{"compound": "α-cristobalite SiO2(101) with 4.9 single silanols per nm²", "system": "band of the O-H stretch of weakly hydrogen-bonded OH bonded to Si (the higher in wavenumber of 2 such; one mode per cell) at the reacting site before the step In-O-H* + HfCl4 → In-O-HfCl3* + HCl (earlier: InMe3 binds at O-H and loses Me as CH4, then H2O replaces the grafted group's Me with OH, releasing CH4 (twice)), 1.6 nm² cell", "method": "r2SCAN+rVV10", "remark": "not checked against measurements", "IR intensity per cell with the field normal to the surface [km/mol]": 3.1}
{"compound": "β-Si₃N₄(0001) covered with NH₂ (6.0 nm⁻²) and NH (6.0 nm⁻²)", "system": "band of the symmetric N-H stretch of NH2 bonded to Si (one mode per cell) at the reacting site after the step N-H* + HfBr4 → N-HfBr3* + HBr, computational cell 1.5 nm² in area", "method": "DFT-PBEsol", "remark": "not checked against measurements; the product may have lower forms", "IR intensity per cell with the field normal to the surface [km/mol]": 3.9}
{"compound": "NH₂/H-terminated Si(100)-(2×1) (one of each per dimer, all NH₂ on the same side of the dimer row)", "system": "band of the symmetric C-H stretch of CH3 bonded to N (3 modes per cell) at the reacting site after the step N-H* + Hf(NEtMe)4 → N-Hf(NEtMe)3* + HNEtMe, computational cell 1.2 nm² in area", "method": "rev-vdW-DF2", "remark": "not checked against measurements; the product may have lower forms", "IR intensity per cell with the field normal to the surface [km/mol]": 93}